Calculated properties

amorphous HfO2, OH-terminated at 6.7 per nm², recoil ejection of Hf(OH) from the surface, T = 0 K, supercell area 1.19 nm², outward normal recoil of the whole Hf(OH) species, with its Hf atom 2.22 Å deeper than the topmost atom and 6 Hf–O bonds to the surface | r2SCAN (remark: not checked against measurements; a learned potential made the glass) | single-point removal energy of neutral Hf(OH) with no geometry optimization: 20.17 eV
ZrSiO4 (#141), H_i–V_O pair, charge 0, spin 1/2, about Cs symmetry, nucleus: Zr with 7 O at 2.09 to 2.30 Å and 1 H at 2.36 Å, 3.76 Å from the atom with the most spin | HSE06 (remark: not checked against measurements; this charge is never the stable one) | ⁹¹Zr quadrupole coupling constant CQ: -43.5 MHz | η: 0.01
amorphous In-Ga oxide (In:Ga = 1:1), O atom (neighbours Ga at 1.96 Å (which has 5 O), In at 2.17 Å (5 O), In at 2.19 Å (5 O), In at 2.37 Å (6 O); 2.93 Å from the defect) at interstitial H (charge -1; as H on metal; nearest metals In at 1.7 Å, Ga at 2.7 Å, In at 2.8 Å, Ga at 2.8 Å and Ga at 3.4 Å) | r²SCAN ΔSCF (remark: not checked against measurements; a learned potential made the glass; usually not the lowest form at this charge; without the cell's charged background, about 0.2 eV higher per unit of positive charge) | O 1s core-level binding energy shift relative to the O average in the defect-free film: -0.13 eV
HF-covered rutile GeO2(110) (1.9 HF/nm², initially bare), cell area 1.07 nm² | RPBE//r²SCAN+rVV10 (remark: sensitive to the slab's thickness) | ΔE_vac vs. the unmodified surface (referenced to the potential deep in the slab): -0.19 eV
the aqueous cleavage of the Si-N bond of SiF3-NHSi(NH2)3 (a cluster model of silicon nitride) by HF2⁻, 3 further explicit waters, etchant at 1 mol/L, associative path | ωB97M-V/C-PCM//B3LYP-D4 (remark: this method missed its lab check) | Gibbs energy change ΔG for forming the prereaction complex from the separated reactants at 25 °C: 34.0 kJ/mol | activation free energy from the separated reactants to the first transition state (Si–F bond formation) at 25 °C: 48.6 kJ/mol | Gibbs free energy of the first intermediate (adduct) relative to the separated reactants at 25 °C: -25.6 kJ/mol | Gibbs free energy of TS2 (Si–F bond formation) relative to the separated reactants at 25 °C: 5.4 kJ/mol | ΔG of the second intermediate vs. separated reactants (adduct, 25 °C): -36.2 kJ/mol | relative Gibbs energy of the third transition state (hydrogen transfer, 25 °C, separated reactants = 0): -7.0 kJ/mol
bare Rh(111) surface, Cl atom (bonded to W) of intact adsorbed WOCl4, adsorbed at an areal density of 1.01/nm² | r²SCAN+rVV10 (remark: partly dissociated, with a bond stretched by over 18%; at best metastable, as a reacted form is lower) | interatomic distance between bonded Cl and W atoms: 2.32 Å | height above the topmost non-hydrogen atom of the adsorbate-free surface: 4.4 Å
SiO2 on Si3N4, O atom (bonded to 1 Si at 1.66 Å and 1 As at 1.80 Å with an angle of 115°; bonded to the added As; 1.0 Å into the amorphous Si3N4 from the interface) at a Si dangling bond (backed by two N and one O) with As in place of the Si (charge 0; 0.4 Å into the amorphous Si3N4 from the interface) in a stack | PBEsol ΔSCF on HSE06 geometries (remark: atoms' shifts narrowly missed their lab check; one small model of the interface; includes this model's interface dipole) | EB − ⟨EB⟩ for O 1s (average taken inside the amorphous SiO2 without the defect): -1.18 eV | O 1s core-level shift in the initial-state approximation, relative to the average for atoms inside the amorphous SiO2 in the absence of the defect: 0.06 eV | core-hole screening part of the oxygen 1s XPS peak shift from the mean position inside the defect-free amorphous SiO2 layer: -1.24 eV
gallium zinc oxide (amorphous, 5 Ga per 1 Zn), O atom (of a hydroxyl; neighbours Ga at 1.87 Å (which has 4 O), Ga at 1.91 Å (4 O); H at 1.009 Å; 1.01 Å from the defect) at interstitial H (charge +1; as a hydroxyl; nearest metals Ga at 2.4 Å, Ga at 2.5 Å, Ga at 2.5 Å, Zn at 3.0 Å and Ga at 3.1 Å), 1 eV smearing, energy calibration from the experimental ZnO peak position | LAK with a full core hole on r²SCAN geometries (remark: not checked against measurements; a learned potential made the glass) | X-ray absorption cross section at the single peak of the oxygen K edge: 1.68 Mb
amorphous In-Ga-Zn oxide (In:Ga:Zn = 2:1:3), Zn atom (bonded to 4 O; to 5 O without the defect; 3.64 Å from the defect) at interstitial H (charge -1; as H on metal; nearest metals Zn at 1.7 Å, Zn at 1.8 Å, Zn at 1.9 Å, Ga at 3.5 Å and In at 3.5 Å) | r2SCAN (remark: such values missed their lab check; a learned potential made the glass; usually not the lowest form at this charge; includes a lasting rearrangement of the glass) | ⁶⁷Zn quadrupolar coupling constant C_Q: -21.8 MHz | quadrupole asymmetry parameter η: 0.74
Zr(NMe2)4 adsorbed on bare GaN(10-10), coverage 0.55 per nm², intact | rev-vdW-DF2//r²SCAN+rVV10 (remark: not checked against measurements; partly dissociated, with a bond stretched by over 18%) | adsorption energy, defined as E(adsorbate/surface) − E(surface) − E(free adsorbate): -4.24 eV
Cl/NH-terminated β-Si3N4(0001) (6.0 Cl/nm², 6.0 NH/nm²), etch step (*N)2(*NH)SiCl + HF(g) + H2O(g) → (*N)2SiClF + *NH2 + H2O(g) (HF breaking the Si-N back bond (to *NH), with H2O as the proton's relay), in-plane cell area of 1.50 nm² | transition-state theory on HSE06-D3(BJ)//r²SCAN+rVV10 with a ωB97M-V cluster correction (remark: r2SCAN+rVV10 missed its lab check on barriers; a lower path may exist; the path runs on past a lower adduct) | log base 10 of the per-second reaction rate constant of the adsorbed species at 25 °C: -30.0 | log base 10 of the per-second reaction rate constant of the adsorbed species at 250 °C: -13.3 | log base 10 of the per-second reaction rate constant of the adsorbed species at 600 °C: -4.6
Ta2AlC (#194), Zn_C | optB86b-vdW on r²SCAN geometries (remark: not checked against measurements) | dissolution energy of Zn with bulk Zn and diamond as reference states: 5.36 eV
c-Si, Te_Si–N_Si pair, ground-state structure at each charge state q | HSE06 | relaxation volume at charge +1, Fermi level at the top of the valence band: -9.8 Å³ | charge-state +1 relaxation volume, Fermi level pinned to the conduction band edge: -12.6 Å³ | slope of defect formation energy vs. (001) biaxial tensile strain, charge state +1, Fermi level at VBM: 75 meV/% | dE_f/dε for uniaxial stress ∥ [110] (ε > 0 in tension, q = +1, EF = E_VBM, min. over orientations): -44 meV/% | max. dE_f/dε over orientations (uniaxial stress ∥ [110], tensile ε > 0, q = +1, EF = E_VBM): 114 meV/%
amorphous indium gallium zinc oxide with an atomic ratio of In:Ga:Zn = 2:3:1, Ga atom (bonded to 4 O at 1.80 to 2.02 Å), non-defective cell, melt-quench realization 6 | r²SCAN with semicore states (remark: such values missed their lab check; a learned potential made the glass) | ⁷¹Ga quadrupolar coupling constant C_Q: 37.5 MHz
O-deficient, C-doped monoclinic HfO2 (P21/c), 3.12% of anion sites holding C and 3.12% of O sites empty for charge neutrality, Hf32C2O60 supercell, zero stress | HSE06 on r²SCAN+rVV10 geometries (remark: not checked against measurements) | calculated bandgap (counting any defect levels): 3.60 eV
ZrSi2 (#63), Ti_Zr, element-rich limits at μi = μi(pure element) or where a vacancy formation energy reaches zero, other compounds neglected | RPBE on r²SCAN geometries (remark: not checked against measurements) | defect formation energy of dissolved Ti, Zr-rich chemical potentials, bulk Ti reference: 0.33 eV | defect formation energy of dissolved Ti, Si-rich chemical potentials, bulk Ti reference: -1.33 eV
substitutional F on the O site in amorphous Ga-Zn-O (Ga:Zn = 2:1), site: O, original bonds: O–Ga 1.87 Å, O–Ga 1.90 Å, O–Ga 1.94 Å | HSE06 (relaxed in HSE06) (remark: a learned potential made the glass; not checked against measurements; one site in one model) | Fermi level, counted upwards from the conduction band minimum, at which the ion takes two electrons and parts into a neutral O vacancy and a distant ion (charge +1): -0.01 eV
monoclinic ZrO2 (P21/c), Pd on Zr's site, charge +2, spin 1, about C1 symmetry, nucleus: O with 1 Pd at 1.99 Å and 2 Zr at 2.33 to 2.45 Å, with the most spin | HSE06 (remark: a lower, rearranged state exists) | smallest-magnitude principal value of the ¹⁷O hyperfine tensor: 28.9 MHz | ¹⁷O HFC principal value Aii (second largest in magnitude): 32.7 MHz | largest-magnitude principal value of the ¹⁷O hyperfine tensor: -155 MHz | core-polarisation term of the isotropic ¹⁷O HFCC: 58.0 MHz
diamond(100)-(2×1), with one H on each dimer atom, after replacing 7.9 H per nm² by Cl, reaction H(surface) + 1/2 Cl2(g) → Cl(surface) + 1/2 H2(g), cell area 1.01 nm² | r²SCAN+rVV10 (remark: this method missed its lab check on metals) | avg. reaction energy, zero to current coverage: -0.23 eV
diffusion of the interstitial C along the coincidence interface of Al3Sc(111) with Ta-terminated WC-type TaN(0001), 1:4 coincidence cell, rotation angle 0°, TaN strained by -1.6% and -1.6% | RPBE (remark: the same calculation in r2SCAN missed its lab check; an idealized interface) | defect segregation energy with respect to bulk Al3Sc (negative = bound): -0.61 eV
substrate-free film with 6 layers of cations cut parallel to (-201) from a theta-phase Al2O3 crystal (C2/m), indexing cell 11.8 × 2.9 × 5.6 Å, surface cell 2×1, H2O coverage per face: 4 per 41 Å² | r²SCAN on r²SCAN+rVV10 geometries (remark: the same calculation in r2SCAN+rVV10 missed its lab check) | γ_surf (mean of both faces, relative to the crystal and free H2O at 0 K): -0.83 J/m² | ΔE_ads per H2O vs. the bare slab (exothermic if negative): -1.445 eV
a single H adatom on monolayer 1T-SnS2 | rev-vdW-DF2 (remark: not checked against measurements) | atomic adsorption energy with respect to the isolated atom (negative means binding): -1.780 eV
H/Ge(111) at a coverage of one H on every top-layer Ge atom, etch step (*Ge)SiH3 + H2O(g) → *GeH + SiH3(OH)(g) (H2O breaking the last Si-Ge back bond), in-plane cell area of 1.25 nm² | HSE06-D3(BJ)//r²SCAN+rVV10 with a CCSD(T) cluster correction (remark: not checked against measurements) | adsorption energy ΔE_ads of the unreacted species (more negative = more strongly bound): -0.10 eV | E(separated products) − E(separated reactants): -0.33 eV | energy of reaction from infinitely separated reactants to surface-bound products prior to desorption: -0.57 eV | desorption energy E_des of the volatile product: 0.25 eV
second transition state for Si-N bond cleavage in the silicon nitride cluster model Si(NHSiH3)2(NH2)-NH2 by H3PO4 in water, 3 further explicit waters, etchant at 1 mol/L, associative path; at this point: 2 H transfers | ωB97M-V/SMD//B3LYP-D4 | Si–N(leaving group) Wiberg bond index: 0.67 | IAO atomic charge at the Si centre: 1.72 e | IAO charge on the leaving N: -0.94 e
amorphous indium gallium zinc oxide with an atomic ratio of In:Ga:Zn = 3:2:1, In atom (bonded to 6 O at 2.10 to 2.34 Å), non-defective cell, melt-quench realization 4 | r²SCAN with semicore states (remark: such values missed their lab check, which had only other elements; a learned potential made the glass) | ¹¹⁵In quadrupolar coupling constant C_Q: 196 MHz
V_O + 2H defect close to the Al2O3/GaN(0001) interface, a-Al2O3/GaN(0001) Ga-face, interface 1, 0.8 Å into the a-Al2O3 | HSE06 (remark: one site in one model; not checked against measurements) | binding energy (positive if bound) relative to 2 separate atoms of interstitial H 5.1 Å into the amorphous Al2O3 (Fermi level at the CBM of GaN): 0.67 eV
N on Si's site near the interface of SiO2 on Si(001) (model 2), 3.1 Å from interface 1 on the Si side | HSE06 (remark: one site in one model; shallow levels aren't counted) | thermodynamically stable charge state with the Fermi level at the Si valence band maximum: 1 e | stable charge state at the Si CBM: -1 e
CH3CHCH3* dissociation to CH3CHCH2* + H* on the TiN(100) surface exposing both N and Ti | optB88-vdW//rev-vdW-DF2 (remark: the same calculation in rev-vdW-DF2 missed its lab check) | reaction barrier measured from the adsorbed reactant: 1.22 eV
tetragonal rutile SnO2, Rh_Sn, ground-state structure at each charge state q | HSE06 (remark: not checked against measurements) | relaxation volume in charge state 0: -5.2 Å³
HfZrO4 (#7), W_Hf–Si_Hf pair, polar orthorhombic phase, Hf and Zr in alternate (001) planes, charge +1, spin 1/2, about C1 symmetry, nucleus: O with 1 W at 2.08 Å and 2 Zr at 2.11 to 2.17 Å, 2.08 Å from the atom with the most spin | HSE06 | ¹⁷O A_iso: -1.06 MHz | uniaxial hyperfine constant b of the oxygen-17 nucleus (A∥ = a + 2b): -5.66 MHz | ¹⁷O quadrupole coupling constant: -1.75 MHz | η: 0.88 | atomic spin population (Voronoi partitioning): 0.039 electrons | atomic p spin population ρp (PAW sphere): 0.016 electrons
bare Ru(0001) surface, Cl atom (bonded to 3 Ru of the surface; one of 2 alike) of reacted WCl6 (split into Cl4W (on Ru) and 2 × Cl (on Ru)), adsorbed at an areal density of 0.99/nm² | RPBE ΔSCF on r²SCAN+rVV10 geometries (remark: not checked against measurements; other products may be lower) | Cl 2p3/2 binding energy shift relative to Cl bonded to W in gas-phase WCl6 (work function of the adsorbate-free surface added): -1.84 eV
grain-boundary diffusion of Si in the fcc Ir Σ5 (001) twist boundary | r2SCAN (remark: this method missed its lab check; may depend on the cell's width) | activation energy difference relative to bulk diffusion, along the easiest direction: -1.06 eV | lowest grain-boundary diffusion activation energy relative to bulk, including the segregation energy: -1.82 eV